short-circuited metal-ferroelectric-metal capacitor with (001)-oriented Pca21 HfO2 and RhAl(110) electrodes, 8 cation planes thick, CsCl-type RhAl strained to fit the film, abrupt single-domain model, polarization counted from cubic fluorite, polarized from bottom to top, with one O moved from the film's outermost layer into the electrode at the top interface, one per 79 Å², neutral cell, planes counted from the interface that the polarization points away from; r2SCAN+rVV10 (remark: not checked against measurements; an electrode reconstructed); layer-resolved density of states at EF for cation layer 1: 0.078 per eV per cation; layer-resolved density of states at EF for cation layer 2: 0.0043 per eV per cation; layer-resolved density of states at EF for cation layer 3: 0.00027 per eV per cation; layer-resolved density of states at EF for cation layer 4: 2.3e-05 per eV per cation; layer-resolved density of states at EF for cation layer 5: 2.9e-05 per eV per cation; layer-resolved density of states at EF for cation layer 6: 0.00034 per eV per cation
NbC (space group Fm-3m), vacancy-mediated migration of Ag, substitutional on the Nb site, paired with V_Nb; r2SCAN (remark: this method missed its lab check; an upper bound); diffusion activation energy at constant vacancy concentration: 3.44 eV